Computed values

1. half-Heusler NiSbSc(331), spin-restricted: DFT-r2SCAN (remark: may be polar) surface energy per unit area 1.69 J m⁻²